Simulation summary

Crystal & Symmetry & System & Theory & Remark & Result \\
\hline
(100) tetragonal Heusler FeRh₂Sn surface & - & 8.2 Å thick film & PBEsol & - & surface energy 1.97 J/m² \\
Ti₂MnRh₂AuAlGa & I2₁2₁2₁ & - & HSE06 & - & volume 14.1 Å³ per atom \\
ordered InSbSe₀.₅Te₂.₅ & Cm & neutral Te-on-In antisite (Te_{In}) (6-fold site), 30-site supercell & r2SCAN & - & density of states within about 0.4 eV of the Fermi level 0.260 states/eV per atom \\
(101̄0) CaVGe₃ surface & P6₃/mmc & 21.3 Å thick film & HSE06 & - & work function 4.05 eV \\
ordered Hf₀.₅Ti₀.₅S₂ & C2/m & two-dimensional crystal, 1-layer slab & r2SCAN+D3(BJ) & - & formation energy -1.64 eV per atom \\
(0001) Mg₃Hf₃Zr surface & P6₃/m & 7.4 Å thick film & N12 & doubtful: it includes the strain energy of another functional's geometry & surface energy 1.50 J/m² \\
SrLaPSe & R3m & neutral Se-on-P antisite (Se_{P}), 28-atom supercell, referenced to the pure elements & MS0 & doubtful: it includes the strain energy of another functional's geometry & formation energy -1.18 eV \\
Ba₂AuCu & Amm2 & - & r2SCAN+D3(BJ)-ATM & doubtful: it includes the strain energy of another functional's geometry & formation energy -0.37 eV per atom \\
Ir₃PtAl₄ & Pmmm & - & MS-PBEl & - & density of states within about 0.4 eV of the Fermi level 0.239 states/eV per atom \\
V₂GaC & P6₃/mmc & F dopant on a C site (F_{C}), sublattice concentration 1/8 & PBEsol & - & substitution energy 0.95 eV \\
(112̄0) LaSF surface & P6̄m2 & 8.2 Å thick film & PBEsol & - & electron affinity 3.35 eV \\
CaMnF₆ & C2/m & - & r2SCAN+rVV10 & doubtful & electron effective mass 2.64 electron masses \\